Calculated properties

At the RPBE level, the Σ5 (210)[001] symmetric tilt coincidence-site-lattice boundary in CsCl-type NiAl with Ni occupying the Al site (0.73 nm² per antisite atom) (remark: not checked against measurements) shows a segregation energy from a substitutional site in bulk NiAl (negative if bound) (most stable site) of -0.31 eV.